[r²SCAN+rVV10] isolated Zr adatom on W(100) (remark: the slab's magnetism may be an artefact): nearest-neighbor W distance at the saddle point of the minimum-barrier hop = 2.45 angstrom, height above the topmost atom of the clean surface at the saddle point of the lowest-barrier hop = 1.36 angstrom, net atomic charge from Bader analysis at the saddle of the easiest hop = 0.86 e, absolute Hirshfeld spin moment of the adatom at the saddle point of the easiest hop = 0.03 Bohr magnetons